First-principles data

tetragonal Sc₂Pt₂Bi (#127) | DFT-r2SCAN | electric field gradient V_zz at Pt -17.9 ×10²¹ V/m² | Pt quadrupolar asymmetry parameter η_Q 0.39
amorphous InTeS (atomic ratio In:Te:S = 13:21:66) | r2SCAN with HSE06's shift | calculated Tauc optical gap 1.247 eV | refractive index n at λ = 1550 nm 2.695
monoclinic ZnZrNb₂O₈ (#3), substitutional vanadium impurity at the zirconium site, at the chemical potential limit most favorable to the defect | r2SCAN with HSE06 band edges | formation energy ΔE_f with the Fermi level at the center of the bandgap 0.36 eV
amorphous Sc0.7Ge0.3O1.65 on GaN | r2SCAN with hybrid band edges (remark: a learned potential made the glass; this method missed its lab check) | valence band discontinuity ΔE_v (positive if higher in the semiconductor) 1.031 eV
hexagonal V₄AuSnC₂ (#187) | DFT-r2SCAN | electric field gradient V_zz at Au -23.4 ×10²¹ V/m² | Au quadrupolar asymmetry parameter η_Q 0.04 | absolute value of the nuclear quadrupole coupling constant of gold 309 MHz | position of the highest-frequency peak in the gold NQR spectrum 155 MHz
tetragonal SrHBr (#129) | DFT-r2SCAN | effective mass of the hole polaron 2.2 m0
orthorhombic HgZn₂O₃ (#43) | GW (G0W0 from HSE06) | calculated band gap 1.60 eV
hexagonal SrAl₁₂O₁₉ (#186) | DFT-r2SCAN | position of the strongest Raman peak 191 1/cm
monoclinic C₆H₄Cl₂N₂NiO (#13), at a temperature of 300 K | r2SCAN+rVV10 | median heat-carrier speed in the most thermally conductive direction 1.9 km s⁻¹ | median τ_ph (heat carriers, highest-κ direction) 5.0 ps
tetragonal HfIrAl₅ (#123), 193Ir Mössbauer spectrum | DFT-r2SCAN | quadrupole splitting ΔE_Q of Ir 1.39 mm/s | electric field gradient V_zz at Ir 9.00 ×10²¹ V/m² | Ir quadrupolar asymmetry parameter η_Q 0.00
orthorhombic VRu₂Ir (#40) | DFT-r2SCAN | electric field gradient V_zz at Ir -2.27 ×10²¹ V/m² | Ir quadrupolar asymmetry parameter η_Q 0.80
tetragonal BaMg₂PdAl (#123) | DFT-r2SCAN | electric field gradient V_zz at Ba 0.78 ×10²¹ V/m² | Ba quadrupolar asymmetry parameter η_Q 0.00 | absolute value of the nuclear quadrupole coupling constant of barium 4.45 MHz | position of the highest-frequency peak in the barium NQR spectrum 2.22 MHz | Mg quadrupolar asymmetry parameter η_Q 0.12
TiF2 (Pc) | r2SCAN+U+rVV10 shifted to the HSE06 gap | calculated energy difference ΔE (absorption onset minus band gap) 0.01 eV | direct-transition absorption onset at α = 10 × 10⁴ cm⁻¹ 1.89 eV | α_direct at λ = 589 nm 13 per μm | ideal solar cell efficiency for a 0.5 μm thick absorber with direct absorption only 26.4 %
diamond cubic Si (Fd-3m), interstitial O, in the growth that favours it most | r2SCAN with HSE06 band edges (remark: further charges may be stable) | formation energy ΔE_f with the Fermi level at the center of the bandgap 1.73 eV
orthorhombic HfNi₅Pt₆ (#65) | DFT-r2SCAN | electric field gradient V_zz at Hf -9.60 ×10²¹ V/m² | absolute value of the nuclear quadrupole coupling constant of hafnium 782 MHz | position of the highest-frequency peak in the hafnium NQR spectrum 162 MHz
orthorhombic GaAl₄Sb₅ (#44), substitutional manganese impurity at the gallium site | r2SCAN+rVV10 with HSE06 band edges (remark: further charges may be stable) | (0/-1) thermodynamic transition level above the valence band edge 0.22 eV | (0/-1) thermodynamic transition level below the conduction band edge 1.38 eV
rocksaline MgMoN₂, substitutional oxygen impurity at the nitrogen site, at the chemical potential limit most favorable to the defect | r2SCAN with HSE06 band edges (remark: further charges may be stable) | ΔE_f(q = +1) with the Fermi energy at the VBM 0.77 eV
cubic Y₁₂Co₆Zn (#204) | DFT-r2SCAN | mean spins by Hirshfeld partitioning (Co) 0.86 μB
orthorhombic Cu₂ZnSnTe₂Se₂ (#42) | r2SCAN+rVV10 | single-axis rms displacement u_rms (Cu, 0 K) 0.053 angstrom | single-axis rms displacement u_rms (Zn, 0 K) 0.050 angstrom | single-axis rms displacement u_rms (Sn, 0 K) 0.040 angstrom | single-axis rms displacement u_rms (Te, 0 K) 0.039 angstrom | single-axis rms displacement u_rms (Se, 0 K) 0.044 angstrom
tetragonal LaSbS (#129) | r2SCAN+rVV10 | lowest plasmon excitation energy 11.73 eV | visible light transmittance of a 10 nm film 49 % | width of the hyperbolic region 0.73 eV
monoclinic TlCuHgCl₅ (#15) | r2SCAN+U+rVV10 | electric field gradient V_zz at Hg -19.9 ×10²¹ V/m² | Hg quadrupolar asymmetry parameter η_Q 0.49 | absolute value of the nuclear quadrupole coupling constant of mercury 186 MHz | position of the highest-frequency peak in the mercury NQR spectrum 96.8 MHz
orthorhombic Co₂AuZn₃ (#65) | r2SCAN+SOC | m_orb(Au) for M ∥ a 0.003 μB
BaFe2(PO4)2 (P1) | r2SCAN+U | single-axis rms displacement u_rms (O, 0 K) 0.057 angstrom
monoclinic CoPtSb₆ (#12) | r2SCAN+rVV10 | electric field gradient V_zz at Pt -3.57 ×10²¹ V/m² | Pt quadrupolar asymmetry parameter η_Q 0.53